the Wannier-Mott model (on r²SCAN's masses and permittivity) predicts that Li2ZnSnS4 in Pc has an exciton radius in the hydrogenic Wannier-Mott model of 9.4 Å and an exciton binding energy in the hydrogenic Wannier model of 0.165 eV.
the Wannier-Mott model (on r²SCAN's masses and permittivity) gives CaB2C2 in I4/mcm an exciton radius in the hydrogenic Wannier-Mott model of 12.0 Å and an exciton binding energy in the hydrogenic Wannier model of 0.050 eV.
the Wannier-Mott model (on r²SCAN's masses and permittivity) gives Li3InN2 in Ia-3 an exciton radius in the hydrogenic Wannier-Mott model of 14.4 Å and an exciton binding energy in the hydrogenic Wannier model of 0.090 eV.
the Wannier-Mott model (on r²SCAN's masses and permittivity) gives copper cadmium germanium sulfide (Cu2CdGeS4) in P-42c an exciton radius in the hydrogenic Wannier-Mott model of 42.9 Å and an exciton binding energy in the hydrogenic Wannier model of 0.020 eV.
the Wannier-Mott model (on r²SCAN's masses and permittivity) predicts that KNaLiP in P-3m1 has an exciton radius in the hydrogenic Wannier-Mott model of 19.1 Å and an exciton binding energy in the hydrogenic Wannier model of 0.066 eV.
the Wannier-Mott model (on r²SCAN's masses and permittivity) predicts that Sr2Mg7As6 in P-3m1 has an exciton radius in the hydrogenic Wannier-Mott model of 41.9 Å and an exciton binding energy in the hydrogenic Wannier model of 0.022 eV.
the Wannier-Mott model (on r²SCAN's masses and permittivity) gives NaMgAs in P4/nmm an exciton radius in the hydrogenic Wannier-Mott model of 30.8 Å and an exciton binding energy in the hydrogenic Wannier model of 0.035 eV.
the Wannier-Mott model (on r²SCAN's masses and permittivity) gives CuGa2PSe2 in I-4m2 an exciton radius in the hydrogenic Wannier-Mott model of 74.4 Å and an exciton binding energy in the hydrogenic Wannier model of 0.010 eV.
the Wannier-Mott model (on r²SCAN's masses and permittivity) predicts that indium oxychloride (InOCl) in Pmmn has an exciton radius in the hydrogenic Wannier-Mott model of 5.9 Å and an exciton binding energy in the hydrogenic Wannier model of 0.355 eV.
the Wannier-Mott model (on r²SCAN's masses and permittivity) gives NaSrAs in P-62m an exciton radius in the hydrogenic Wannier-Mott model of 35.8 Å and an exciton binding energy in the hydrogenic Wannier model of 0.028 eV.
the Wannier-Mott model (on r²SCAN's masses and permittivity) predicts that LiSbS2 in C2/c has an exciton radius in the hydrogenic Wannier-Mott model of 35.8 Å and an exciton binding energy in the hydrogenic Wannier model of 0.022 eV.
the Wannier-Mott model (on r²SCAN's masses and permittivity) gives ScNb2O2N3 in Cmcm an exciton radius in the hydrogenic Wannier-Mott model of 12.3 Å and an exciton binding energy in the hydrogenic Wannier model of 0.073 eV.